Computed values

With HSE06@PBE, we obtain for the (110) facet of potassium selenide K2Se3 (space group Cmc21, #36) (6.0 Å thin film) a calculated band-gap energy of 2.30 eV.